crystal & symmetry & case & expt. & theory & remark & bulk modulus [GPa] \\
\hline
InGa4P2Sb3 & R3m & - & - & PET-OMat-S (machine-learned potential) & - & 51 \\
NiAl2 & Fm-3m & on the lattice of AuAl2 & - & DFT (PBEsol) & - & 46 \\
CdZnO2 & P-4m2 & - & - & DFT-LDA & - & 138 \\
Y4BiAsO4 & C2/m & - & - & MACE-MPA-0 (machine-learned potential) & - & 85 \\
HfNbC2 & Fmmm & - & - & PET-OMat-S (machine-learned potential) & - & 257 \\
AlGaN2 & P3m1 & - & - & MACE-MPA-0+D3(BJ) (machine-learned potential) & - & 178 \\
Ta3TiSi4 & Pm-3m & - & - & PET-OMat-S (machine-learned potential) & - & 141 \\
zinc-blende GaSb & F-43m & - & bulk modulus 56.1 GPa (4-coordinated) & DFT (r2SCAN) & - & 52 \\
La3InC & Pm-3m & - & - & MACE-MPA-0 (machine-learned potential) & - & 51 \\
InGa2AlO6 & R3 & - & - & SevenNet-0 (machine-learned potential) & - & 182 \\
TiHfC2 & P4/mmm & - & - & DFT (PBE) & - & 239 \\
ZrNiSi2 & P4/mmm & - & - & PET-OMat-S (machine-learned potential) & - & 130 \\
antiperovskite Sc3BIn & Pm-3m & - & - & PET-OMAD-S (machine-learned potential) & - & 75 \\
Hf3Zr2C5 & C2/m & - & - & PET-OMat-S (machine-learned potential) & - & 230 \\
Ga4PN2Sb & I-42m & - & - & PBE+D3(BJ) & - & 94 \\
Zn5HgS3Te3 & P3m1 & - & - & PET-MAD-S 1.6 (machine-learned potential) & - & 55 \\
Ga6P4SbAs & Cm & - & - & GFN1-xTB (tight binding) & - & 65 \\
B8 MgTe & - & - & - & SevenNet-0+D3(BJ) (machine-learned potential) & - & 54 \\
MnFePt2 & Pmmm & - & - & PET-OMat-S (machine-learned potential) & - & 266 \\
ScAlGaN3 & C2/c & - & - & PET-MAD-S 1.6 (machine-learned potential) & - & 229 \\
GaAl6As7 & R3m & - & - & PET-MAD-S 1.6 (machine-learned potential) & - & 68 \\
Ga2NP & P3m1 & - & - & DFT (PBEsol) & - & 112 \\
B2 RuHf & Pm-3m & - & - & DFT (r2SCAN) & doubtful & 212 \\
Si4GeSn3 & P2 & - & - & PET-OMat-S (machine-learned potential) & - & 56 \\